Calculated properties

compound	symmetry	functional	remark	result
Ni2FeLa6	P2_1/c	r2SCAN meta-GGA	-	mean atoms-in-molecules (AIM) charge on La 0.76 e; mean atoms-in-molecules (AIM) charge on Fe -1.41 e; mean atoms-in-molecules (AIM) charge on Ni -1.57 e
Ir2MoGa	P4/mmm	r2SCAN meta-GGA	-	principal component of the electric field gradient at the molybdenum site 2.43 ×10²¹ V/m²; Mo quadrupolar asymmetry parameter ηQ 0.00; magnitude of e²qQ/h at the Mo site 1.29 MHz; highest ν_NQR(Mo) 0.388 MHz; principal component of the electric field gradient at the gallium site -2.49 ×10²¹ V/m²; Ga quadrupolar asymmetry parameter ηQ 0.00
C14H8CdN4O4	P2_1/c	HSE06 hybrid DFT	-	computed band gap 4.40 eV
Ni3Mg2P	P6_3/mmc	r2SCAN meta-GGA	-	mean Bader basin volume V_Bader of Mg 5.4 Å³; mean Bader basin volume V_Bader of Ni 15.8 Å³; mean Bader basin volume V_Bader of P 17.5 Å³
RbBr2F11	I4/mcm	r2SCAN shifted to the HSE06 gap	-	energy at which direct absorption first reaches 1 per micrometre 4.46 eV; computed energy difference ΔE (absorption onset minus band gap) 0.00 eV; energy at which direct absorption first reaches 10 per micrometre 4.49 eV; α at 589 nm (direct transitions only) 0.00 per μm; theoretical maximum power conversion efficiency of a 0.5 μm thick solar cell from direct absorption 0.0 %
Ni15MgGe4	P4/mmm	r2SCAN meta-GGA	-	magnetic polarization J 0.13 T; spin polarisation at the Fermi level -62 %
ThCs2Br8	C2/m	r2SCAN+rVV10 shifted to the HSE06 gap	-	n∞ 1.81; electronic dielectric constant 3.26; real part of the complex refractive index at 589 nm 1.88; long-wavelength refractive-index anisotropy 0.403; optical anisotropy Δn (589 nm) 0.529; V-number 12
LiBaSb	P63/mmc	r2SCAN+rVV10	-	E above hull 0.0 meV atom⁻¹; energy of cohesion 3.36 eV/atom; crystal density 4.66 g/cm3; formation energy with SOC -1.149 eV/atom
Al3MnV12	Pmmm	r2SCAN meta-GGA	-	m(Mn) -2.46 μ_B
Pb2RbF5	Immm	HSE06 hybrid DFT	-	computed direct gap Eg^dir 5.35 eV; bandgap calculated with spin–orbit coupling (SOC) 4.85 eV; computed minimum vertical band gap in the presence of SOC 4.98 eV
C2H8Ag2ClN5O3S2	P-1	r2SCAN+rVV10	-	Pugh's ductility index (B/G) 2.79; longitudinal wave speed cL 3.23 km s⁻¹; transverse speed of sound 1.59 km s⁻¹; vm 1.79 km s⁻¹; θD 234 K; amorphous limit of the lattice thermal conductivity 0.69 W/(m·K)
Ni3CuO4	Cmmm	r2SCAN+U	-	C11 369 GPa; C12 121 GPa; C13 173 GPa; C22 245 GPa; C23 122 GPa; C33 372 GPa
PtNb6Ta5	Immm	r2SCAN meta-GGA	metallic, and in good metals electrons carry most of the heat	Pugh's ductility index (B/G) 3.79; longitudinal wave speed cL 4.54 km s⁻¹; transverse speed of sound 2.01 km s⁻¹; vm 2.26 km s⁻¹; θD 259 K; amorphous limit of the lattice thermal conductivity 0.70 W/(m·K)
AlIrZrMg	F-43m	HSE06 hybrid DFT	-	computed direct gap Eg^dir 1.98 eV; bandgap calculated with spin–orbit coupling (SOC) 1.44 eV; computed minimum vertical band gap in the presence of SOC 1.93 eV
SnNbTiC	P6_3mc	r2SCAN meta-GGA	-	λ_dip (reflectance) 600 nm; reflectance at the dip 43 %
C7H9FO2	C2/c	r2SCAN+rVV10 shifted to the HSE06 gap	-	computed energy difference ΔE (absorption onset minus band gap) 0.00 eV; energy at which direct absorption first reaches 10 per micrometre 3.58 eV; α at 589 nm (direct transitions only) 0.00 per μm; theoretical maximum power conversion efficiency of a 0.5 μm thick solar cell from direct absorption 1.0 %